DFT results

Within DFT (PBE), Hf2Ni3Si4 [Cmce, orthorhombic] (+3% biaxial strain in the (001) plane, other dimensions held) is found to have a mean distance to the nearest neighbour of 2.461 Å, a shortest distance from Si to its first shell of neighbours of 2.342 Å and a longest distance from Si to its first shell of neighbours of 2.875 Å.